First-principles data

HSE03 predicts that a 2D slab of BiTeI (bismuth tellurium iodide) (in-plane ε_xx = ε_yy = +1%) (remark: doubtful) has a VBM depth below vacuum of 6.28 eV.